DFT results

Compound & Symmetry & System & Functional & Remark & Surface energy γ [J m⁻²] \\
\hline
RbO₈(100) surface & C2/m & 7.0 Å slab & TM & doubtful: it includes the strain energy of another functional's geometry & 0.10 \\
CaLa₅(110) surface & P4/mmm & 10.3 Å slab & r²SCAN+SOC & doubtful: it includes the strain energy of another functional's geometry & 0.72 \\
Sc₃TiIr₄(110) surface & P4/mmm & 8.7 Å slab & HISS & doubtful: it includes the strain energy of another functional's geometry & 2.30 \\
Sc2RuAl3 & P63/mmc & (10-10) surface, 4.6 Å film & r²SCAN & - & 1.49 \\
Hf₂RuAl₃(101̄0) surface & P6₃/mmc & 13.6 Å slab & r²SCAN & - & 1.84 \\
ZrAg₂In(110) surface & Fm3̄m & 4.7 Å slab & GGA-PBEsol & - & 1.19 \\
Nb₈Ir(100) surface & I4/mmm & 14.5 Å slab & GGA-PBEsol & - & 3.04 \\
MgLa₂Cu₂(101) surface & P4/mbm & 3.5 Å slab & HSE06 & doubtful: it includes the strain energy of another functional's geometry & 1.03 \\
Ga₅P₄Sb(010) surface & Cm & 7.9 Å slab & mBEEF & doubtful: it includes the strain energy of another functional's geometry & 0.70 \\
CoPdNi(100) surface & C2/m & 15.9 Å slab & HSE06 & doubtful: it includes the strain energy of another functional's geometry & 1.34 \\
TiNi5Cu2 & I4/mmm & (100) surface, 9.0 Å film & r²SCAN+rVV10 & - & 2.69 \\
Sr₄Ca₃Zn₂(010) surface & C2/m & 4.2 Å slab & SevenNet-l3i5 (machine-learned potential) & - & 0.27 \\